Simulation summary

Compound; Symmetry; System; Functional; Remark; Conduction band minimum below the vacuum level [eV]; experiment
SnGe3S2Se2; Pm, #6; nanosheet, 2L; LDA; doubtful; 4.06; -
SbAsP2; P1, #1; nanosheet, 2L; PBE+D3(BJ); doubtful; 3.59; -
SnGeSi; Cm, #8; (010)-oriented surface, H-capped slab of thickness 8.4 Å; PBE; -; 3.51; -
rock salt LiCl; Fm-3m, #225; (001)-oriented surface, slab thickness = 7.7 Å; HSE06; -; 1.07; -
Pt4SeS7; -; Br substituting for S (site 1 of 3) in a sheet, 1 in 21; HSE06; doubtful; 4.88; -
Al5P4As; R3m; (11-20) surface, 5.9 Å film; PBE; -; 5.11; -
baddeleyite TiO2; -; (001)-oriented surface, slab thickness = 7.5 Å; HSE06+D3(BJ)-ATM; -; 4.29; TiO2 (phase not stated): electron affinity = 4.1 eV (from conduction band minimum versus vacuum)
InAl2AsSb2; Cm, #8; (010)-oriented surface, slab thickness = 6.6 Å; PBE; -; 4.66; -
In2PSb; R3m; (11-20) surface, 8.8 Å film; PBEsol; -; 3.95; -
CdHgSe2; P3m1, #156; (11-20)-oriented surface, slab thickness = 8.7 Å; PBEsol; -; 4.54; -
WSSe; P-3m1; sheet, 1 layer; HSE06; doubtful; 3.77; -
SrLi4CTe; R3m, #160; (11-20)-oriented surface, slab thickness = 4.3 Å; LDA; doubtful: the cells may differ in a second way, such as a distortion that only some of them made, so their differences needn't come from the stated change; 2.16; -
HfO2; P42/nmc; (100) surface, 5.4 Å film; revPBE; -; 1.76; HfO2 (phase not stated): electron affinity = 2.5 eV
diamond cubic Si; Fd-3m; (110) surface, 9.6 Å film, hydrogen-capped; SCAN; -; 3.59; -
cubic BAs; F-43m; (110) surface, 20.4 Å film; r²SCAN; -; 4.72; -
InGaAlP3; Imm2, #44; (010)-oriented surface, slab thickness = 9.9 Å; PBEsol; -; 4.48; -